{"compound": "elementary step SiSiSi* + * → Si2* + Si* on Ir(211)", "method": "harmonic transition-state theory on optB88-vdW//rev-vdW-DF2", "remark": "the same calculation in rev-vdW-DF2 missed its lab check on barriers; the barrier may be too low, as DFT didn't follow the whole path", "log10 of the backward rate constant in site⁻¹ s⁻¹ at 300 °C and unit coverages": 12.9}
{"compound": "loss of one O atom from adsorbed HCOOH to the Mo(110) surface, leaving CHOH* and O*, at an oxygen precoverage of 10.7 atoms per nm²", "system": "supercell area of 1.12 nm²", "method": "harmonic transition-state theory on optB88-vdW//rev-vdW-DF2", "remark": "the same calculation in rev-vdW-DF2 missed its lab check on clean surfaces' barriers; the layer has a lower arrangement that the search missed; the barrier may be far too high, as the path may not begin at the reactant's lowest pose; counts from the reactant's rearranged layer; the top may be too high, as its layer is in a higher form than the reactant's", "log10 of the backward rate constant in site⁻¹ s⁻¹ at 300 °C and unit coverages": -5.5}
{"compound": "Ti(CH3)Br3(ads) → TiBr3(ads) + CH3(ads) on γ-TiAl(110) with Al termination", "method": "harmonic transition-state theory on RPBE//rev-vdW-DF2", "remark": "may include the slab's own magnetism", "log10 of the backward rate constant in site⁻¹ s⁻¹ at 300 °C and unit coverages": 7.5}
{"compound": "the reaction TiCpCl3* → TiCpCl2* + Cl* on Si-terminated C49-TiSi2(021) (axes a < c < b)", "method": "harmonic transition-state theory on rev-vdW-DF2", "remark": "this method missed its lab check on barriers; the surface itself rearranges; DFT didn't follow the whole path", "log10 of the backward rate constant in site⁻¹ s⁻¹ at 300 °C and unit coverages": -4.3}
{"compound": "CHCHCHCHCO + O → CCHCHCHCO + OH reaction with all species adsorbed on Co(0001)", "method": "harmonic transition-state theory on r²SCAN+rVV10//rev-vdW-DF2", "remark": "the same calculation in rev-vdW-DF2 missed its lab check on barriers; its magnetic state may differ from rev-vdW-DF2's", "log10 of the backward rate constant in site⁻¹ s⁻¹ at 300 °C and unit coverages": 5.2}
{"compound": "SiCl3CH3(ads) → SiCl2CH3(ads) + Cl(ads) on Si-terminated CoSi2(111)", "method": "harmonic transition-state theory on RPBE//rev-vdW-DF2", "log10 of the backward rate constant in site⁻¹ s⁻¹ at 300 °C and unit coverages": -0.5, "log10 of the reactive uptake coefficient per gas-surface collision at T = 300 °C": -18.5}
{"compound": "the reaction MoO2(NH2)Br* → MoO2(NH)Br* + H* on Mo/N-terminated β-Mo2N(001)", "method": "harmonic transition-state theory on optB88-vdW//rev-vdW-DF2", "remark": "the same calculation in rev-vdW-DF2 missed its lab check on barriers; the program warned about an electronic state", "log10 of the backward rate constant in site⁻¹ s⁻¹ at 300 °C and unit coverages": 3.2}
{"compound": "the reaction N2H4* + Cl* → NH2NH* + HCl* on Rh(111) precovered with 4.0 Cl per nm²", "system": "1.01 nm² cell", "method": "harmonic transition-state theory on rev-vdW-DF2", "remark": "this method missed its lab check on clean surfaces' barriers; an adsorbed state may be short-lived", "log10 of the backward rate constant in site⁻¹ s⁻¹ at 300 °C and unit coverages": 11.0}
{"compound": "loss of one F atom from adsorbed SiF2I to the Ni/Si-terminated NiSi(111) surface, leaving SiFI* and F*", "method": "harmonic transition-state theory on r²SCAN+rVV10//rev-vdW-DF2", "remark": "the same calculation in rev-vdW-DF2 missed its lab check on barriers; the surface itself rearranges; an adsorbate has partly split", "log10 of the backward rate constant in site⁻¹ s⁻¹ at 300 °C and unit coverages": -1.1}
{"compound": "Co(PF3)* ⟶ Co* + PF3* dissociation on the mixed Al/Co-terminated (110) facet of CoAl", "method": "harmonic transition-state theory on RPBE//rev-vdW-DF2", "remark": "may include the slab's own magnetism; the program warned about an electronic state; the saddle has no imaginary mode on a rigid slab; an earlier saddle may be higher; the saddle is mainly another motion than the bond's breaking", "log10 of the backward rate constant in site⁻¹ s⁻¹ at 300 °C and unit coverages": 6.2}
{"compound": "the reaction CH2C* → CHC* + H* on Si-terminated tetragonal MoSi2(112)", "method": "harmonic transition-state theory on r²SCAN+rVV10//rev-vdW-DF2", "remark": "the same calculation in rev-vdW-DF2 missed its lab check on barriers", "log10 of the backward rate constant in site⁻¹ s⁻¹ at 300 °C and unit coverages": -1.6}
{"compound": "the reaction Ru(acac)3* → Ru(acac)2* + acac* on Ru(0001)", "system": "acac: acetylacetonate", "method": "harmonic transition-state theory on r²SCAN+rVV10//rev-vdW-DF2", "remark": "the same calculation in rev-vdW-DF2 missed its lab check on barriers; DFT didn't follow the whole path", "log10 of the backward rate constant in site⁻¹ s⁻¹ at 300 °C and unit coverages": -7.3, "log10 of the reactive uptake coefficient per gas-surface collision at T = 300 °C": 0.0}
{"compound": "elementary step AlH3Cl* + ScCl2* → AlH2Cl* + ScHCl2* on Al/Sc-terminated Al3Sc(111)", "method": "harmonic transition-state theory on rev-vdW-DF2", "remark": "this method missed its lab check on barriers; the barrier may be too low, as DFT didn't follow the whole path", "log10 of the backward rate constant in site⁻¹ s⁻¹ at 300 °C and unit coverages": 10.3}
{"compound": "N2(a) → 2 N(a) on PtSi(011) (Si termination, b < a < c)", "method": "harmonic transition-state theory on r²SCAN+rVV10//rev-vdW-DF2", "remark": "the same calculation in rev-vdW-DF2 missed its lab check on barriers; the surface itself rearranges; a structure isn't fully relaxed; a lower minimum than the products' lies just after the saddle; a much lower path may exist", "log10 of the backward rate constant in site⁻¹ s⁻¹ at 300 °C and unit coverages": -3.3}
{"compound": "CH3NH2(ads) → CH3NH(ads) + H(ads) on Al-terminated RuAl(100)", "method": "harmonic transition-state theory on r²SCAN+rVV10//rev-vdW-DF2", "remark": "the same calculation in rev-vdW-DF2 missed its lab check on barriers", "log10 of the backward rate constant in site⁻¹ s⁻¹ at 300 °C and unit coverages": 4.2, "log10 of the reactive uptake coefficient per gas-surface collision at T = 300 °C": -1.5}
{"compound": "surface reaction Ta(CH3)3Cl2* + AlI2* ⟶ Ta(CH3)3Cl* + AlClI2* on the Al-terminated Al3Ta(110) slab", "method": "harmonic transition-state theory on rev-vdW-DF2", "remark": "this method missed its lab check on barriers; only an estimate, as no saddle converged", "log10 of the backward rate constant in site⁻¹ s⁻¹ at 300 °C and unit coverages": -5.8}
{"compound": "splitting of Ta(CH2)(CH3)* into Ta(CH3)* and CH2* on the TaSi2(10-12) surface with silicon as the outermost layer", "method": "harmonic transition-state theory on RPBE//rev-vdW-DF2", "remark": "the surface itself rearranges", "log10 of the backward rate constant in site⁻¹ s⁻¹ at 300 °C and unit coverages": 3.7}
{"compound": "elementary step *SiO → *O + *Si on the Al/Ir-terminated (110) surface of IrAl", "method": "harmonic transition-state theory on optB88-vdW//rev-vdW-DF2", "remark": "the same calculation in rev-vdW-DF2 missed its lab check on barriers; only an estimate, as no saddle converged", "log10 of the backward rate constant in site⁻¹ s⁻¹ at 300 °C and unit coverages": 11.1, "log10 of the reactive uptake coefficient per gas-surface collision at T = 300 °C": 0.0}
{"compound": "conversion of surface-bound Al(CH3)2 and WF6 into surface-bound Al(CH3)2F and WF5 on W(110)", "method": "harmonic transition-state theory on rev-vdW-DF2", "remark": "this method missed its lab check on barriers; a bond is so stretched that an adsorbate may be little more than its pieces; only an estimate, as no saddle converged", "log10 of the backward rate constant in site⁻¹ s⁻¹ at 300 °C and unit coverages": -8.1}
{"compound": "elementary step cyclo[CH(SiH)CHCHCHCH]* → cyclo[CH(Si)CHCHCHCH]* + H* on ScSi(010) (Sc/Si termination, lattice parameters c < a < b)", "method": "harmonic transition-state theory on optB88-vdW//rev-vdW-DF2", "remark": "the same calculation in rev-vdW-DF2 missed its lab check on barriers", "log10 of the backward rate constant in site⁻¹ s⁻¹ at 300 °C and unit coverages": 8.0}
{"compound": "surface reaction Al(CH3)2* + TiBr4* ⟶ Al(CH3)2Br* + TiBr3* on the Al-terminated Al3Ti(110) slab", "method": "harmonic transition-state theory on RPBE//rev-vdW-DF2", "remark": "an adsorbate has partly split; the program warned about an electronic state; further bonds break past the saddle", "log10 of the backward rate constant in site⁻¹ s⁻¹ at 300 °C and unit coverages": 9.3}
{"compound": "splitting of SiIN(CH3)2* into N(CH3)2* and SiI* on the NbSi2(10-12) surface with silicon as the outermost layer", "method": "harmonic transition-state theory on RPBE//rev-vdW-DF2", "remark": "a pose with a barely broken bond is lower", "log10 of the backward rate constant in site⁻¹ s⁻¹ at 300 °C and unit coverages": 7.1}
{"compound": "the reaction SiI2N(CH3)2* → N(CH3)2* + SiI2* on Si-terminated tetragonal WSi2(112)", "method": "harmonic transition-state theory on r²SCAN+rVV10//rev-vdW-DF2", "remark": "the same calculation in rev-vdW-DF2 missed its lab check on barriers; a pose with a barely broken bond is lower", "log10 of the backward rate constant in site⁻¹ s⁻¹ at 300 °C and unit coverages": 9.2}